non-crystalline Ga-Zn oxide of metal composition Ga:Zn = 1:2, Zn atom (bonded to 5 O; 3.81 Å from the defect) at an O vacancy holding two H (charge 0; as two H on metals; the missing O was bonded to 1 Ga and 3 Zn; nearest metals Ga at 1.7 Å, Zn at 2.2 Å, Zn at 2.4 Å, Zn at 2.5 Å and Zn at 3.3 Å) by r²SCAN (remark: not checked against measurements; a learned potential made the glass; includes a lasting rearrangement of the glass; with the core hole its sign may differ) => initial-state Zn 1s binding-energy shift (relative to its element's mean in the defect-free film) -0.30 eV, initial-state Zn 1s binding-energy shift (relative to the same atom without the defect) 0.18 eV
non-crystalline In-Zn oxide of metal composition In:Zn = 1:5, Zn atom (neighbours O at 1.94, 1.97 and 1.97 Å; H at 1.69 Å; nearest metal Zn at 2.90 Å; 1.69 Å from the defect) at two interstitial H from a split H2 (charge 0; as one H on metal and a hydroxyl; the metals nearest to either H are Zn at 1.7 Å, Zn at 1.7 Å, Zn at 2.3 Å, Zn at 2.4 Å and Zn at 2.6 Å) by r²SCAN (remark: not checked against measurements; a learned potential made the glass; with the core hole its sign may differ) => initial-state Zn 1s binding-energy shift (relative to its element's mean in the defect-free film) 0.36 eV, initial-state Zn 1s binding-energy shift (relative to the same atom without the defect) 0.23 eV
non-crystalline Ga-Zn oxide of metal composition Ga:Zn = 1:5, Zn atom (bonded to 4 O; 2.86 Å from the defect) at interstitial H (charge -1; as H on metal; nearest metals Zn at 1.8 Å, Zn at 1.8 Å, Zn at 2.6 Å, Zn at 2.8 Å and Zn at 2.8 Å) by r²SCAN (remark: not checked against measurements; a learned potential made the glass; usually not the lowest form at this charge; without the cell's charged background, about 0.2 eV higher per unit of positive charge; with the core hole its sign may differ) => initial-state Zn 1s binding-energy shift (relative to its element's mean in the defect-free film) -0.34 eV, initial-state Zn 1s binding-energy shift (relative to the same atom without the defect) -0.06 eV
amorphous In-Zn oxide (In:Zn = 1:2), Zn atom (with a share of the trapped electrons; neighbours O at 2.09, 2.10 and 2.12 Å; nearest metal Zn at 2.61 Å; 1.65 Å from the defect) at an O vacancy holding one H (charge -1; as H on metal; the missing O was bonded to 4 Zn; nearest metals Zn at 1.6 Å, Zn at 1.6 Å, Zn at 1.8 Å, Zn at 2.1 Å and Zn at 3.3 Å) by r²SCAN (remark: not checked against measurements; a learned potential made the glass; it may ionize in a larger cell; metals trap two of the electrons, and in HSE06 such forms are almost never as stable as charge +1; without the cell's charged background, about 0.2 eV higher per unit of positive charge; with the core hole its sign may differ) => initial-state Zn 1s binding-energy shift (relative to its element's mean in the defect-free film) 0.82 eV, initial-state Zn 1s binding-energy shift (relative to the same atom without the defect) 0.75 eV